compound & system & method & remark & result \\
\hline
clean NiSi(010) (Pnma setting, b the shortest axis) & surface Ni atom (bonded to 4 Si, and to F of the adsorbate; 0.1 Å above the adsorbate-free surface's top heavy atom) beside intact adsorbed SF4, surface coverage 0.89 nm⁻² & RPBE ΔSCF on r2SCAN+rVV10 geometries & its lab check passed, but had no case like this; the thin slab distorts; the surface is metastable, as it has a lower form; at best metastable, as a reacted form is lower & Ni 2p3/2 core-level shift with respect to the substrate line -0.92 eV \\
clean (111) surface of nickel & surface Ni atom (bonded to H and 9 Ni, and to S of the adsorbate; 0.1 Å above the adsorbate-free surface's top heavy atom) beside reacted EtSH (split into C2H5S (on Ni) and H (on Ni)), surface coverage 1.20 nm⁻² & r2SCAN ΔSCF on r2SCAN+rVV10 geometries & its lab check passed, but had no case like this; other products may be lower; about the mean of a spin-split line & Ni 2p3/2 core-level shift with respect to the substrate line 0.25 eV; initial-state Ni 2p3/2 chemical shift referenced to the substrate signal -0.20 eV; relaxation contribution to the Ni 2p3/2 chemical shift with respect to the substrate peak 0.45 eV \\